Computed values

silicon-assisted abstraction MoOCl3* + Si* → MoOCl2* + SiCl* on Mo(110) precovered with 10.7 Si per nm², 1.12 nm² of surface per periodic cell
functional: rev-vdW-DF2
remark: the surface itself rearranges
stretched Mo-Cl bond length in the TS geometry (bond breaking): 2.49 Å
d(Cl–Si) at the transition state for the incipient bond: 2.75 Å
magnitude of the TS imaginary frequency with the slab atoms held fixed: 43 cm^-1
net Bader charge on the adsorbate in the activated complex: -1.29 e
ΔE_ZPE‡ for the forward reaction: 0.00 eV